HSE06 run on LiYS2 in I41/amd finished: lowest optical phonon at the zone centre (negative if imaginary) = 96.80 cm⁻¹
PBEsol run on monoclinic Se₂SnTe₂Zn₂ in P2 finished: lowest optical phonon at the zone centre (negative if imaginary) = 50.91 cm⁻¹
PBEsol run on GaSb, (110)-plane biaxial strain: -1.5% finished: lowest optical phonon at the zone centre (negative if imaginary) = 223.1 cm⁻¹, mean lattice thermal conductivity at 300 K = 31.77 W/(m K), mean lattice thermal conductivity at 300 K with a single isotope of each element = 32.68 W/(m K); vs lab value: unstrained GaSb (zincblende, F-43m): thermal conductivity 0.33 W/(cm K)
r²SCAN run on orthorhombic Mg₄NiRh in Cmmm, (010)-plane biaxial strain: -1% finished: lowest optical phonon at the zone centre (negative if imaginary) = 138.0 cm⁻¹
r²SCAN run on hexagonal PdSn in P6₃/mmc finished: lowest optical phonon at the zone centre (negative if imaginary) = 104.3 cm⁻¹
HSE06 run on cubic MgRu₂V in Fm3̄m, P = 10 GPa finished: lowest optical phonon at the zone centre (negative if imaginary) = 169.9 cm⁻¹
PET-MAD-S 1.6 (machine-learned potential) run on orthorhombic O₂Si in Pna2₁ finished: lowest optical phonon at the zone centre (negative if imaginary) = 99.33 cm⁻¹
vdW-DF2 run on trigonal HfPtSe₆Ti in P312 finished: lowest optical phonon at the zone centre (negative if imaginary) = -29.60 cm⁻¹
r2SCAN+D3(BJ)-ATM run on trigonal BaIO₆Rh in P312 finished: lowest optical phonon at the zone centre (negative if imaginary) = 95.11 cm⁻¹, mean electronic relative permittivity = 4.322, long-wavelength refractive index (mean over directions) = 2.079, birefringence (extraordinary less ordinary index) = -0.429
r²SCAN run on tetragonal In₄NiPd in P4/mmm finished: lowest optical phonon at the zone centre (negative if imaginary) = 80.34 cm⁻¹
LDA run on rhombohedral Br₆GeK₂Pb in R3 (remark: doubtful: it relaxed to a cell whose proportions differ from the given one's by over 8%) finished: lowest optical phonon at the zone centre (negative if imaginary) = 38.90 cm⁻¹
vdW-DF-cx run on As2S2Se in R-3m, on the lattice of Sb2S2Se finished: lowest optical phonon at the zone centre (negative if imaginary) = -113.3 cm⁻¹